| formula | space group | method | ΔH_f [eV/atom] |
|---|---|---|---|
| CaLa2FeO6 | C2/m | r²SCAN+U | -2.98 |